At the LDA level, In3YSb2Te6 in Cm shows a volume of 31.6 Å³ per atom.

According to HSE06, Al4PAs3 in P3m1 has a calculated band gap of 2.37 eV.

According to SevenNet-l3i5 (machine-learned potential), Nb1 Ta2 W5 in P-4m2, No. 115 has a formation energy of -0.13 eV per atom.

According to HSE06, Cu3 Ni1 in R-3m, No. 166 has a calculated band gap of 0.00 eV. When Cu0.75Ni0.25 (alloy, Fm-3m) is measured, the band gap is 0 eV (metallic, no gap).

According to PET-MAD-S 1.6 (machine-learned potential), Cu2 Ga2 S1 Te3 in C2, No. 5 has a shear modulus (Hill average) of 26.77 GPa, a Young's modulus (Hill average) of 69.51 GPa, a highest zone-centre vibration of the computed cell of 290.5 cm⁻¹, a Poisson's ratio (Hill average) of 0.298, a longitudinal speed of sound in a polycrystal of 4.052 km/s and a transverse speed of sound in a polycrystal of 2.174 km/s.

At the r2SCAN+D3(BJ) level, Ba1 Ca1 O6 Se2 in R-3, No. 148 shows a mean electron effective mass of 1.91 electron masses.

At the r2SCAN level, N2 Ta3 Ti1 in P3m1, No. 156 shows a resistivity at 300 K of 21.7 μΩ cm.

At the PET-OMat-S+D3(BJ) (machine-learned potential) level, Ga1 In1 Li2 O4 in I-4, No. 82 (at 6 GPa) (remark: without LO-TO splitting) shows a highest zone-center phonon frequency of 649 cm⁻¹.

According to r2SCAN, Si1 Ta1 Zr1 in I4/mmm, No. 139 (+3% shear strain between [001] and [100]) has a mean distance to the nearest neighbour of 2.737 Å, a shortest distance from Si to its first shell of neighbours of 2.709 Å and a longest distance from Si to its first shell of neighbours of 2.811 Å.

At the PBEsol level, Au1 B1 C4 N4 in P-43m, No. 215 (remark: doubtful) shows a hole mass (harmonic mean over directions) of 2.791 m_e.

At the r2SCAN+D3(BJ)-ATM level, Ba4 Po3 S1 in Pm-3m, No. 221 shows a hole mass (harmonic mean over directions) of 0.364 m_e.

According to MACE-MPA-0 (machine-learned potential), ZnAlAsS in R3m has a shear modulus (Hill average) of 31.58 GPa, a Young's modulus (Hill average) of 82.64 GPa, an elastic constant C11 of 118.2 GPa, an elastic constant C12 of 50.04 GPa, an elastic constant C13 of 43.26 GPa and an elastic constant C33 of 138.2 GPa.

According to HSE06, Pb3HgS4 in P4/mmm has a formation energy of -0.41 eV per atom.

According to HSE06, LaRhSiN in P4/nmm (remark: without LO-TO splitting) has a highest zone-center phonon frequency of 797 cm⁻¹.

At the PET-OMat-S (machine-learned potential) level, Li1 S1 Tl1 in P3m1, No. 156 (remark: without LO-TO splitting) shows a highest zone-center phonon frequency of 366 cm⁻¹.

According to optB88-vdW, YCuIn5 in P4/mmm has a density of states within about 0.2 eV of the Fermi level of 0.456 states/eV per atom.

At the MN12-SX level, Cl1 F2 Rb1 in R-3m, No. 166 shows a calculated band gap of 5.62 eV.

At the PBEsol level, S1 Te1 Zn2 in P3m1, No. 156 (+1% uniaxial strain along [11-20]) shows a calculated smallest direct gap of 0.331 eV.

At the r2SCAN+D3(BJ)-ATM level, C4 Nb3 Zr3 in C2, No. 5 shows a volume of 14.1 Å³ per atom.

At the RPA@r2SCAN level, KTlS in P21/m shows a formation energy of -0.89 eV per atom.

At the LAK level, Al2 Ta1 in Cmmm, No. 65 shows a density of states within about 0.2 eV of the Fermi level of 0.407 states/eV per atom.

At the PBEsol level, LiZnPO4 in I-4 shows a hole mass (harmonic mean over directions) of 2.752 m_e, a shear modulus (Hill average) of 28.54 GPa, a Young's modulus (Hill average) of 74.94 GPa, an elastic constant C11 of 94.68 GPa and an elastic constant C12 of 41.46 GPa.

At the r2SCAN level, RuRh in P-6m2 shows an elastic Debye temperature of 481.7 K.

At the vdW-DF-cx level, LiMgLaPd2 in I-4m2 shows a volume of 20.2 Å³ per atom.

At the MACE-MPA-0 (machine-learned potential) level, YZn2Ge2 in P-3m1 (remark: without LO-TO splitting) shows a highest zone-center phonon frequency of 186 cm⁻¹.

According to PBEsol, Sc2TeS in P63/mmc has a density of states within about 0.2 eV of the Fermi level of 0.319 states/eV per atom, a shear modulus (Hill average) of 53.94 GPa, a Young's modulus (Hill average) of 134.9 GPa, an elastic constant C11 of 139.6 GPa, an elastic constant C12 of 56.99 GPa and an elastic constant C13 of 65.88 GPa.

According to vdW-DF-C09, Cl2 F1 Rb1 in P4/mmm, No. 123 (+0.5% uniaxial strain along [100]) has a volume of 25.9 Å³ per atom.

At the SCAN+rVV10 level, Ge5Si2C in Cmm2 (at 12 GPa) shows a density of states within about 0.2 eV of the Fermi level of 0.041 states/eV per atom.

According to PBEsol, CuSc2O in R3m has an elastic Debye temperature of 417.4 K.

According to RPA@r2SCAN, Au1 Rh1 Sc2 in P4/mmm, No. 123 has a formation energy of -0.89 eV per atom.

According to r2SCAN, Hg2 Mg1 S3 in P3m1, No. 156 has a volume of 24.9 Å³ per atom.

According to r2SCAN, BaSiF6 in Fm-3m has a mean electronic relative permittivity of 1.747, a long-wavelength refractive index (mean over directions) of 1.322 and a birefringence (extraordinary less ordinary index) of 0.000.